Crystal & Space group & System & Theory & Remark & Result \\
\hline
SiO2 on 4H-SiC(11-20) & - & O atom (bonded to 1 C at 1.45 Å and 1 Si at 1.68 Å with an angle of 118°; 2.3 Å from the defect's centre; 0.5 Å into the amorphous SiO2 from the interface) at an O vacancy (charge 0; 0.6 Å into the amorphous SiO2 from the interface) in a stack & r²SCAN ΔSCF on HSE06 geometries & atoms' shifts narrowly missed their lab check; one small model of the interface & XPS binding-energy shift of O 1s from the same atom's defect-free value -0.14 eV \\
amorphous InGaO_x (In/Ga = 1/5) & - & H atom (neighbours Ga at 1.67 Å (which has 4 O), Ga at 1.85 Å (4 O); nearest O at 2.60 and 2.62 Å; H at 2.13 Å) at an O vacancy holding two H (charge 0; as two H on metals; the missing O was bonded to 3 Ga; nearest metals Ga at 1.9 Å, Ga at 1.9 Å, Ga at 2.1 Å, Ga at 3.1 Å and Ga at 3.6 Å) & HSE06 on r²SCAN geometries & such values missed their lab check, which had only other elements; a learned potential made the glass & C_Q (e²qQ/h) of ²H 0.070 MHz; electric field gradient asymmetry parameter 0.27 \\
O vacancy near the o-HfO2(100)/a-Al2O3 interface & - & 5.9 Å deep on the o-HfO2 side of interface 1, site bound to 3 Hf & HISS & one site in one model; shallow levels aren't counted; the defect moves or rebonds away from this site & thermodynamically stable charge state at EF = E_VBM of orthorhombic HfO2 2 e; preferred charge state with EF at the bottom of the conduction band of orthorhombic HfO2 -2 e \\
B out-diffusion at the Ni-terminated δ-Ni2Si(100) surface & - & b < a < c setting, 1.9 B/nm², from the most stable site 2.15–4.3 Å deep to the most stable site within 2.15 Å of the surface & BEEF-vdW + harmonic transition-state theory on rescaled rev-vdW-DF2 geometries and vibrations & not checked against measurements; a host atom moved far off its site; metastable, as a structure with a displaced host atom lies lower; a whole plane shifted sideways, so it may depend on the slab's size & log₁₀(k/s⁻¹) at 200 °C 8.1; log₁₀(k/s⁻¹) at 300 °C 8.9; log₁₀(k/s⁻¹) at 400 °C 9.5 \\
amorphous In-Ga-Zn oxide (In:Ga:Zn = 10:1:1) & - & Ga atom (with a share of the trapped electrons; neighbours O at 1.86, 1.88 and 1.96 Å; nearest metal In at 2.78 Å; 1.81 Å from the defect) at an O vacancy (charge 0; the missing O was bonded to 2 In and 1 Ga; nearest metals In at 1.7 Å, Ga at 1.8 Å, In at 2.6 Å, Zn at 3.7 Å and Ga at 3.8 Å) & r²SCAN & such values missed their lab check; a learned potential made the glass & C_Q(⁷¹Ga) 16.5 MHz; electric field gradient asymmetry parameter 0.44 \\
amorphous In-Ga-Zn oxide (In:Ga:Zn = 2:1:2) & - & metal with a share of the trapped electrons at an O vacancy holding one H (charge -1; with two electrons trapped on metals) & r²SCAN & such values missed their lab check; a learned potential made the glass; most sites may ionize in a larger cell; some sites include a lasting rearrangement of the glass; most sites are probably less stable than at charge +1 & arithmetic mean of the unsigned ⁶⁷Zn quadrupole couplings C_Q (eQV_zz/h) at 5 such zinc sites 25.1 MHz; ⁶⁷Zn C_Q magnitude (min of 5 Zn sites) 13.5 MHz; maximum magnitude of the ⁶⁷Zn quadrupolar coupling constant C_Q over 5 sites where that atom is Zn 35.2 MHz; 1σ scatter of absolute ⁶⁷Zn C_Q values over 5 sites occupied by Zn 9.4 MHz \\
monoclinic ZrO2 & P21/c & germanium-carbon pair (Ge(Zr)–C(O)), charge +4, at a 3-fold site of O, C1 symmetry, local vibrational mode: the 3rd highest of 3 & r²SCAN & its lab check passed, but had no case like this & vibrational frequency in the harmonic approximation 886 cm-1; vibrational frequency in the harmonic approximation with the defect's C labelled as ¹³C rather than ¹²C 878 cm-1 \\
amorphous GaZnO_x (Ga/Zn = 2/1) & - & O atom (neighbours Ga at 1.83 Å (which has 4 O), Zn at 1.86 Å (4 O), Zn at 1.95 Å (4 O)), quenched structure 6, no defects, broadening of 1 eV, energy axis shifted so the ZnO peak matches experiment & r²SCAN with half a core hole & such values missed their lab check; a learned potential made the glass & O K-edge absorption onset at a cross section of 0.25 Mb 532.12 eV; centroid energy of the O K-edge absorption spectrum between 528 and 548 eV 539.27 eV; O K-edge XANES peak energy (peak 1 of 2) 535.8 eV; photon energy of O K-edge absorption peak 2 of 2 538.5 eV \\
Si & Fd-3m & substitutional Pt on the Si site at the core of a vacancy-type Frank partial, Burgers vector 1/3⟨111⟩, line along ⟨110⟩, fault plane (111), core structure: 5/7 ring, with every atom fourfold, one defect per 15.4 Å of line & HSE06 on r²SCAN geometries & the same calculation in r2SCAN missed its lab check & dislocation binding energy for a Fermi level 0.17 eV above the valence band maximum, positive if attractive 1.50 eV; dislocation binding energy for a Fermi level 0.92 eV above the valence band maximum, positive if attractive 1.93 eV \\
adsorbed Al(C2H5)3F on the Al-terminated ZrAl3(110) slab in the D0₂₃ structure & - & - & r²SCAN+rVV10//rev-vdW-DF2 & the same calculation in rev-vdW-DF2 missed its lab check & formation energy (reference phases: Al(s), CH4(g), HF(g), H2(g)) 1.43 eV \\
initially bare Ir(100), after adsorbing 6.8 Br per nm² & - & reaction 1/2 Br2(g) → Br(surface), 1.18 nm² cell & r²SCAN+rVV10 & this method missed its lab check & coverage-averaged reaction energy, 0 → this coverage -2.22 eV; interval-averaged reaction energy (coverage from 3.4/nm² to the current coverage) -2.14 eV \\
RuO2 & P42/mnm & rutile type, tensile loading in the [100] direction, transverse and shear stresses relaxed & r²SCAN & run without spin, though a magnetic state lies lower at the highest stress; past the first instability in r2SCAN & lateral strain in the [010] direction at 32.5% elongation -17.4 % \\